Computed values

PBEsol on HSE06 geometries gives C on B's site in BN [F-43m] (charge 0, spin 1/2, about C3v symmetry, nucleus: B with 4 N at 1.55 to 1.60 Å, 2.56 Å from the atom with the most spin, mean of 6 alike) (remark: this charge is never the stable one) an isotropic hyperfine parameter a for ¹¹B of 3.57 MHz, a dipolar hyperfine coupling T of ¹¹B (A∥ = a_iso + 2T) of 1.02 MHz, a CQ(¹¹B) of 0.47 MHz and a net spin within the atom's Voronoi cell of 0.011 electrons.